Compound; Symmetry; Case; Theory; Remark; Mean electron effective mass [m_e]
SrCdSbF; P4/nmm; -; RPBE; -; 0.20
α-GeSe; Pnma; sheet, 1 layer; GLLB-SC; doubtful; 0.19
Mg3ZnSe4; P-43m; -; DFT-PBEsol; -; 0.16
NaLiZn3Te4; P-43m; -; PW91; -; 0.12